Simulation summary

We ran r²SCAN on CdMn2O4 (Imma) and found that its cell volume per atom is 12 Å³ per atom.